amorphous SiBCN with 8% H (modelled as Si28B24N54C8H10), one CO molecule, at one cell's bottleneck, in a ring of 7 Si, 2 B and 9 N atoms, centred 1.65 Å from the nearest atom of the undisturbed glass, closest contact C to H 1.93 Å by r²SCAN+rVV10 (remark: the glass is a bond-switching model; for the intact gas, which may also react with the glass) => hop length d over the migration barrier 6.6 Å, maximum host-atom displacement between the endpoints of the migration step 0.2 Å, diffusion barrier of that individual hop from its less stable site, with coarser settings 0.89 eV, single-hop migration barrier from the deeper site (coarser settings) 0.93 eV